a-InZnO (In:Zn = 1:2) (pristine, quenched model 2) was studied in LAK ΔSCF on r2SCAN geometries (remark: such values missed their lab check; a learned potential made the glass), where its Δ[EB(O 1s) − EB(In 3d)] (mean binding energies, relative to crystalline In₂O₃) equals 0.02 eV and its Δ[EB(O 1s) − EB(Zn 2p)] (mean binding energies, relative to crystalline ZnO) equals -0.50 eV.

F on Se's site in cristobalite-like GeSe2 (I-42d) was studied in DD-RSH-CAM (remark: this method missed its lab check), where its most positive stable charge equals 1 e and its minimum stable charge state equals -1 e.

Within ωB97M-V//ωB97X-D3(BJ), the gas-phase dissociation PHEt → PEt + H (remark: not checked against measurements) is found to have a 0 K bond dissociation energy of 3.26 eV.

Within LDA on r2SCAN+rVV10 geometries, a freestanding rutile-type GeO₂ (P42/mnm) nanosheet with (001) faces and a thickness of 13 cation layers (clean surface) (remark: not checked against measurements) is found to have a surface energy (mean of both faces) of 2.5 J/m2, a relative energy with respect to the bulk rutile phase (P42/mnm) of 468.0 meV per cation and a magnitude of the vacuum potential step across the slab of 0.00 eV.

Within DD-r2SCAN, Ir on Ga's site in CuAu-I ordered InGaAs2 (P-4m2) (net spin 1 μB at charge +1 and 2 μB at charge 0) (remark: the spin is unsure) is found to have an ε(+/0) − Ev of 0.42 eV and an Ec − ε(+/0) of 0.23 eV.

Within HSE06-D3(BJ)//r2SCAN+rVV10, HfCl4 adsorbed on a full inhibitor layer of benzotriazole (bound by benzotriazole + NH2* → C6H4N3* + NH3; 3.4 per nm²), less one molecule per cell, on a-Si₃N₄ with 4.3 NH₂/nm² and 4.3 NH/nm² (surface cell area 1.16 nm²) (remark: not checked against measurements; one patch of a glass that a learned potential made; the slab has a lower form) is found to have a molecular adsorption energy (negative if bound) of -1.55 eV.

Ag diffusion by exchange with a vacancy in cubic HfN (hafnium nitride) (Fm3̄m, #225) (Hf-site substitutional–vacancy pair, vacancy also on the Hf site) was studied in PBEsol on r2SCAN geometries (remark: not checked against measurements), where its solute–vacancy binding energy (positive = attractive) equals 0.01 eV.

Within scalar-relativistic r2SCAN, the germanium–osmium neutral-atom pair in isolation (lowest electronic state found, unrestricted calculation) is found to have a spin-squared expectation value ⟨S²⟩ at 0.35 Å of 2.00, a spin-squared expectation value ⟨S²⟩ at 0.4 Å of 2.00, a spin-squared expectation value ⟨S²⟩ at 0.45 Å of 2.00, a spin-squared expectation value ⟨S²⟩ at 0.5 Å of 0.00, a spin-squared expectation value ⟨S²⟩ at 0.6 Å of 0.00 and a spin-squared expectation value ⟨S²⟩ at 0.7 Å of 0.00.

The Hᵢ–N_O pair in baddeleyite-type hafnium oxide (charge state +2, 3-fold coordinated O site, C1 symmetry) was studied in r2SCAN, where its hydrogen–nitrogen bond distance in the defect center equals 1.020 angstrom, its H···O distance from the defect H atom to the nearest acceptor it points toward equals 2.118 angstrom and its total spin magnetic moment equals 0 μ_B.

Within r2SCAN-D4//ωB97X-D3(BJ), the gas-phase dissociative ionization e⁻ + ZrCl2(NEt2) → ZrCl(NEt2)⁺ (rearranged) + Cl + 2 e⁻ (remark: not checked against measurements) is found to have a 0 K thermochemical threshold energy of 11.15 eV.

Within r2SCAN, an O atom (bonded to 3 In and 1 Ga; to 3 In without the defect; 2.45 Å from the defect) at an O vacancy (charge +2; the missing O was bonded to 1 In, 1 Ga and 1 Zn; nearest metals Ga at 2.1 Å, In at 2.5 Å, Zn at 2.5 Å, In at 3.3 Å and Ga at 3.4 Å) in InGaZnO₄ (amorphous, low density, 4.75 g/cm³) (remark: such values missed their lab check; a learned potential made the glass) is found to have a ¹⁷O NMR quadrupolar coupling parameter C_Q of 2.21 MHz and an asymmetry parameter of the nuclear quadrupole interaction of 0.66.

the Σ33(118) symmetric tilt grain boundary with a [11̄0] tilt axis in BCC Ta was studied in PBEsol (remark: the same calculation in r2SCAN missed its lab check), where its grain-boundary energy, γGB equals 1.278 J/m2.

An O atom (bonded to 4 Zn at 1.91 to 1.97 Å) in a-GaZnO (Ga:Zn = 1:5) (pristine, quenched model 1) was studied in HSE06 on r2SCAN geometries (remark: such values missed their lab check; a learned potential made the glass), where its ¹⁷O NMR quadrupolar coupling parameter C_Q equals 1.01 MHz.

Within transition-state theory on r2SCAN+rVV10, the reaction H* + H* → H2(g) (recombinative desorption) at neighbouring atoms of two dimers in one row (Si-H and Si-H) on otherwise clean Si(001)-2×1, calculated in a cell of four dimers (1.18 nm² supercell) (remark: this method missed its lab check on barriers; a bare dimer is flat rather than buckled in some state; a state with two lone dangling bonds may have a lower, spin-polarized form; an unconfirmed saddle) is found to have a log10 of k in 1/s for the activated step at a temperature of 400 °C of -2.3, a log10 of k in 1/s for the activated step at a temperature of 600 °C of 1.5, a log10 of k in 1/s for the activated step at a temperature of 800 °C of 4.0 and a log10 of k in 1/s for the activated step at a temperature of 1000 °C of 5.6.

V_O with 2 added H near the a-HfO₂/a-InGa₃Zn₂O₈ interface (at a depth of 0.2 Å in amorphous HfO₂ from interface 1) was studied in HSE06 (remark: one site in one model; includes a wider rearrangement of the stack; a lower structure may be missing; the passivant doesn't stay bonded at the defect; not checked against measurements), where its energy released on binding 2 free H atoms, for EF = E_VBM of amorphous InGa₃Zn₂O₈ equals 10.97 eV, its passivation energy gain relative to 2 free H atoms (positive = bound), for a midgap Fermi level in a-InGa₃Zn₂O₈ equals 8.11 eV and its energy required to remove 2 H as free atoms, with EF at the CBM of amorphous InGa₃Zn₂O₈ equals 5.25 eV.

the gas-phase reaction Ru(EtCp)Et(CO)2 → RuEt(CO)2 + EtCp was studied in PBE0-D3(BJ), where its shortest Ru-C distance to the leaving ligand in the reactant equals 2.251 angstrom, its longest Ru-C bond length to the leaving ligand in the reactant equals 2.285 angstrom, its total bond order to the leaving ligand (Wiberg-Mayer analysis) equals 1.09, its sum of Bader atomic charges over the leaving ligand in the reactant equals -0.20 e and its vertical electronic dissociation energy (unrelaxed fragments) equals 494 kJ mol⁻¹.

A Ga atom (neighbours O at 1.78, 1.88 and 1.93 Å; nearest metal Ga at 2.97 Å; 1.7 Å from the defect) with the most spin in its sphere at an O vacancy (charge +1; the missing O was bonded to 4 Ga; nearest metals Ga at 1.7 Å, Ga at 2.1 Å, Ga at 2.2 Å, Ga at 2.3 Å and Ga at 3.3 Å) in amorphous Ga2O3 was studied in HSE06 on r2SCAN geometries (remark: not checked against measurements; a learned potential made the glass; this method's Ga and In couplings were 30 to 70% too small in two measured radicals; the isotropic part lacks core polarization; this form is never the stable one in HSE06), where its isotropic average Tr(A)/3 of the ⁶⁹Ga hyperfine tensor equals 2678 MHz, its smallest-magnitude principal value of the ⁶⁹Ga hyperfine tensor equals 2597 MHz, its ⁶⁹Ga hyperfine tensor eigenvalue of second-largest magnitude equals 2598 MHz and its largest-magnitude principal value of the ⁶⁹Ga hyperfine tensor equals 2837 MHz.

Within r2SCAN-D4/SMD//B3LYP-D4, the reaction SiHF₂-SiH₃ + H2O (Si-Si cleavage, aqueous, Si cluster model) (model with 3 extra explicit waters, reacting associatively in pure water) (remark: this method missed its lab check) is found to have a Gibbs free energy of activation ΔG‡ at 25 °C for the greatest climb from the reactants or any previously reached minimum of 73.2 kJ mol⁻¹ and a log10 of the Eyring rate constant per bond (s⁻¹) in pure water at 25 °C of 0.0.

Within r2SCAN+rVV10, the clean (101̄0) surface of GaN following HCl adsorption to a coverage of 1.0 molecules/nm² (0.99 nm² supercell) (remark: from a provisional projection) is found to have a mean ICOHP of the intact N–Ga back bonds before modification, for surface N bonded to 1 H of the added atoms of -7.04 eV and a final-state average ICOHP of the unbroken back bonds to Ga of surface N atoms having 1 added H neighbours of -5.57 eV.

Within r2SCAN+rVV10, the reaction O-[C3H9Si]* + MoCl5 → O-MoCl4* + [C3H9Si]Cl at a full inhibitor layer of (dimethylamino)trimethylsilane (bound by SiMe3(NMe2) + H* → SiC3H9* + C2H7N; 2.8 per nm²) on amorphous SiO2 with 4.1 OH per nm² (1.45 nm² cell) (remark: not checked against measurements; one patch of a glass that a learned potential made; the slab has a lower form) is found to have an ETS relative to the separated reactants of 1.11 eV, an activation energy Ea referenced to the adsorbed state of 1.67 eV, a reaction energy to the adsorbed products, relative to the separated reactants of -0.17 eV and a reaction energy to the fully separated products, referenced to the separated reactants of 0.11 eV.

Within ωB97M-V//PBE0-D3(BJ), the gas-phase reaction GaEt3(OMe2) → GaEt3 + Me2O (remark: this method missed its lab check) is found to have a BDE at 298 K of 53.0 kJ mol⁻¹, a Gibbs free energy of reaction at 298 K and 1 bar of 8 kJ mol⁻¹, a Gibbs free energy of reaction at 500 K and 1 bar of -24 kJ mol⁻¹ and a Gibbs free energy of reaction at 700 K and 1 bar of -54 kJ mol⁻¹.

a-Mo₅₀Al₅₀ (rapidly cooled from the liquid state) was studied in r2SCAN on PBEsol geometries (remark: a learned potential made the glass), where its approximate Mo share of the PDOS at EF equals 95 % and its approximate Al share of the PDOS at EF equals 5 %.

the elementary step SiCl₃CH₃* + * → SiCl₂CH₃* + Cl* on Cu(111) was studied in rev-vdW-DF2 (remark: this method missed its lab check), where its reaction barrier measured from the adsorbed reactant equals 0.85 eV and its apparent activation barrier, referenced to the gas-phase reactant equals 0.44 eV.

the gas-phase EI fragmentation pathway CoO(OH)₂ + e⁻ → Co(OH)₂ + O⁺ + 2e⁻ was studied in ωB97M-V//ωB97X-D3(BJ) (remark: not checked against measurements; unsure, as CCSD(T) disagrees), where its 0 K thermochemical threshold energy equals 15.71 eV.